First-principles data

crystal	symmetry	system	method	remark	calculated bandgap [eV]	experimental value
TiRuRhZn	P4mm	-	DFT (r2SCAN)	-	0.00	-
SrO (strontium oxide)	-	(101̄1)-oriented slab, about 15 Å thick, with S for the outermost O	HSE12	-	2.41	-
FrLuSe₂ (francium lutetium selenide)	-	(112̄0)-oriented slab, about 8 Å thick (on the ordered crystal's own axes), with Tl for the outermost Fr	DFT (PBEsol)	-	1.45	-
intermetallic VIr₂Zn	P4/mmm	-	r2SCAN+SOC	-	0.00	-
SrHF (101) surface	P4/nmm	13.3 Å film	hybrid DFT (HSE06)	-	4.19	-
Ho₂SbO₂	I4/mmm	-	mBEEF	-	0.00	-
MnAl6Si2	P-62m	(10-10) surface, 17.7 Å film	hybrid DFT (HSE06)	-	0.00	-
intermetallic Sr₄RhAg (001) surface	C2/c	11.5 Å film	hybrid DFT (HSE06)	-	0.00	-
intermetallic Nb₄W₃ (010) surface	Cm	6.4 Å film	hybrid DFT (HSE06)	-	0.00	-
MgMn₂F₆ (magnesium manganese fluoride)	R3̄	-	HSE12	-	5.73	-
Hf₃Zr₃GaSb₂ (hafnium zirconium gallium antimonide)	P6̄2m	-	GAM	-	0.00	-
Co4Pt3Ni	Immm	(010) surface, 7.5 Å film	hybrid DFT (HSE06)	-	0.00	-
WPd3	I4/mmm	(100) surface, 5.8 Å film	hybrid DFT (HSE06)	-	0.00	-
IrSbTe	P213	(001) surface, 9.6 Å film	hybrid DFT (HSE06)	-	0.62	-
RbMnSe₂ (rubidium manganese selenide)	I4̄m2	-	hybrid DFT (HSE06)	-	0.00	-
SrRuIrSi₂ (strontium ruthenium iridium silicide)	I4̄m2	-	HSEsol	-	0.00	-
NaO₂Cl (010) surface	C2/c	12.9 Å film	HISS	-	5.26	-
VN (vanadium nitride)	I4₁md	(110) surface, 4.7 Å film	hybrid DFT (HSE06)	-	0.81	bulk VN (NaCl type, Fm-3m): band gap = 0 eV (a metal, no gap)
intermetallic Au₂Ag₈Zn	-	(001)-oriented slab, about 12 Å thick (on the ordered crystal's own axes), with Cd for the outermost Ag	HSEsol	-	0.00	-
TaMo₃ReS₁₀ (tantalum molybdenum rhenium sulfide)	Cm	ultrathin sheet, 2 layers	HSE06+D3(BJ)	-	0.78	-
YSc2Pd4Zn	R-3m	(11-20) surface, 4.6 Å film	HISS	-	0.00	-
Sn₂SSe₃	Pmn2₁	ultrathin sheet, 2 layers	HSE06+D3	-	1.48	-
intermetallic Ba₃Sr₃Ca (0001) surface	P6₃/m	13.7 Å film	hybrid DFT (HSE06)	-	0.00	-
Hf₂STe₃	C2/m	-	HSE12	doubtful	0.24	-